YCl3 (space group C2/m) / G0W0 with the Bethe-Salpeter equation (from r2SCAN) (remark: estimated for the indirect exciton, with the direct one at 6.38 eV) / theoretical G0W0+BSE optical gap: 6.29 eV
YTh2SiN5 (space group P-4c2) / G0W0 with the Wannier-Mott model (from r2SCAN) (remark: with the binding by the Wannier-Mott model) / theoretical G0W0+BSE optical gap: 2.64 eV
rhombohedral perovskite CsGeCl3 / G0W0 with the Wannier-Mott model (from r2SCAN) (remark: with the binding by the Wannier-Mott model) / theoretical G0W0+BSE optical gap: 3.23 eV
Y(BH4)Br2 (space group C2/c) / G0W0 with the Bethe-Salpeter equation (from r2SCAN) (remark: estimated for the indirect exciton, with the direct one at 5.29 eV) / theoretical G0W0+BSE optical gap: 5.13 eV
Li2WO4·H2O (space group P21) / G0W0 with the Bethe-Salpeter equation (from r2SCAN) / theoretical G0W0+BSE optical gap: 5.40 eV / lowest G₀W₀-BSE excitation energy at Q = 0: 5.48 eV / theoretical exciton binding energy E_b accounted for in the optical band gap: 2.99 eV
dolomite-type MgCd(CO3)2 (space group R-3) / G0W0 with the Bethe-Salpeter equation (from r2SCAN) (remark: estimated for the indirect exciton, with the direct one at 6.07 eV) / theoretical G0W0+BSE optical gap: 5.28 eV
ScHBr2 (space group P63/mmc) / G0W0 with the Bethe-Salpeter equation (from r2SCAN) (remark: estimated for the indirect exciton, with the direct one at 4.04 eV) / theoretical G0W0+BSE optical gap: 3.86 eV
Cs2KBP2 (space group R-3m) / G0W0 with the Bethe-Salpeter equation (from r2SCAN) (remark: estimated for the indirect exciton, with the direct one at 2.72 eV) / theoretical G0W0+BSE optical gap: 2.52 eV
Sc2(SO3)(SO4)2 (space group P-1) / G0W0 with the Bethe-Salpeter equation (from r2SCAN) / theoretical G0W0+BSE optical gap: 5.71 eV / lowest G₀W₀-BSE excitation energy at Q = 0: 5.74 eV / theoretical exciton binding energy E_b accounted for in the optical band gap: 1.70 eV
K2Li14Zr3O14 (space group Immm) / G0W0 with the Bethe-Salpeter equation (from r2SCAN) / theoretical G0W0+BSE optical gap: 6.21 eV / lowest G₀W₀-BSE excitation energy at Q = 0: 6.22 eV / theoretical exciton binding energy E_b accounted for in the optical band gap: 0.99 eV
Cs3PO3S (space group P21/m) / G0W0 with the Bethe-Salpeter equation (from r2SCAN) (remark: estimated for the indirect exciton, with the direct one at 4.77 eV) / theoretical G0W0+BSE optical gap: 4.68 eV
FeOCl-type TiNBr / G0W0 with the Wannier-Mott model (from r2SCAN) (remark: with the Wannier-Mott model standing in for that equation) / theoretical G0W0+BSE optical gap: 1.46 eV
BPO4 (space group P2/c) / G0W0 with the Bethe-Salpeter equation (from r2SCAN) / theoretical G0W0+BSE optical gap: 10.11 eV / lowest G₀W₀-BSE excitation energy at Q = 0: 10.19 eV / theoretical exciton binding energy E_b accounted for in the optical band gap: 0.91 eV
La2GaAlO6 (space group R-3) / G0W0 with the Bethe-Salpeter equation (from r2SCAN) / theoretical G0W0+BSE optical gap: 6.39 eV / lowest G₀W₀-BSE excitation energy at Q = 0: 6.48 eV / theoretical exciton binding energy E_b accounted for in the optical band gap: 0.42 eV
Li2MgZrO4 (space group I-4m2) / G0W0 with the Bethe-Salpeter equation (from r2SCAN) (remark: estimated for the indirect exciton, with the direct one at 5.34 eV) / theoretical G0W0+BSE optical gap: 5.09 eV
CdI2-type MgBr2 (space group P-3m1) / G0W0 with the Bethe-Salpeter equation (from r2SCAN) / theoretical G0W0+BSE optical gap: 6.73 eV / lowest G₀W₀-BSE excitation energy at Q = 0: 6.73 eV / theoretical exciton binding energy E_b accounted for in the optical band gap: 0.39 eV; vs measured: band gap = 8.2 eV